DFT results

WC gives a neutral Y-on-Pd antisite in Ga2PdY [Cmcm] (calculated in a cell of 32 atoms) a near-Fermi-level density of states (DOS, window half-width ≈ 0.4 eV) of 0.450 states/eV per atom.
LDA (VWN) predicts that Al2CoPt [P2_1] has a near-Fermi-level density of states (DOS, window half-width ≈ 0.4 eV) of 0.713 states/eV per atom and a maximum atom-resolved spin moment of 0.000 μ_B.
r²SCAN+SOC gives a neutral Lu vacancy in LuB2C [Pbam] (32-atom cell) a near-Fermi-level density of states (DOS, window half-width ≈ 0.4 eV) of 0.164 states/eV per atom.
HISS predicts that TiMoCo6 [P4/mmm] has a near-Fermi-level density of states (DOS, window half-width ≈ 0.4 eV) of 0.347 states/eV per atom.
DFT-PBEsol gives AgCo7Ta4 [R-3m] a near-Fermi-level density of states (DOS, window half-width ≈ 0.4 eV) of 1.357 states/eV per atom, a spin polarisation of the electronic states near the Fermi level of -4.41 % and a maximum atom-resolved spin moment of 0.237 μ_B.
r²SCAN+SOC gives a neutral Al vacancy (next to 10 Al and 1 Ru) in Al12NiRu [Amm2] (calculated in a cell of 42 atoms) a near-Fermi-level density of states (DOS, window half-width ≈ 0.4 eV) of 0.347 states/eV per atom.
SCAN predicts that Ti3VN4 [Cmmm] has a near-Fermi-level density of states (DOS, window half-width ≈ 0.4 eV) of 0.478 states/eV per atom.
DFT-HSE06 predicts that an Ag dopant on an Ir site (site 1 of 3) in CoIr4Si3Y2 [P-4m2] (on 1 of 16 sublattice sites) has a near-Fermi-level density of states (DOS, window half-width ≈ 0.4 eV) of 0.400 states/eV per atom, a spin polarisation of the electronic states near the Fermi level of 0.70 %, a net spin magnetisation per cell of 8.556 μ_B and a maximum atom-resolved spin moment of 2.229 μ_B.
DFT-HSE06 predicts that As substituting for Se in NpOSe [P4/nmm] (1 in 8) (remark: doubtful) has a near-Fermi-level density of states (DOS, window half-width ≈ 0.4 eV) of 0.319 states/eV per atom and a spin polarisation of the electronic states near the Fermi level of 72.73 %.
DFT-PBEsol gives an Ag dopant on an In site (8-fold site) in In9Mg2Sr3 [C2/m] (on 1 of 18 sublattice sites) a near-Fermi-level density of states (DOS, window half-width ≈ 0.4 eV) of 0.357 states/eV per atom.
DFT (LDA) predicts that AlCu2Hf [P6_3/mmc] has a near-Fermi-level density of states (DOS, window half-width ≈ 0.4 eV) of 0.373 states/eV per atom.
DFT-PBEsol gives a Cu dopant on a Pd site (site 2 of 2) in Ge2NaPd3 [Imma] (on 1 of 18 sublattice sites) a near-Fermi-level density of states (DOS, window half-width ≈ 0.4 eV) of 0.257 states/eV per atom.
DFT-r2SCAN gives Ba3ScBi2O9 [P-3m1] a near-Fermi-level density of states (DOS, window half-width ≈ 0.4 eV) of 0.099 states/eV per atom.
DFT-r2SCAN predicts that As2HfNi2 [P-3m1] has a near-Fermi-level density of states (DOS, window half-width ≈ 0.4 eV) of 0.583 states/eV per atom.
HISS gives Fe substituting for Ir (5-fold site) in Ir5Ge7 [I4mm] (1 in 15) a near-Fermi-level density of states (DOS, window half-width ≈ 0.4 eV) of 0.323 states/eV per atom.
HISS gives a neutral Ag vacancy (site 4 of 7) in Ag14GeSn [Amm2] (calculated in a cell of 32 atoms) a near-Fermi-level density of states (DOS, window half-width ≈ 0.4 eV) of 0.243 states/eV per atom.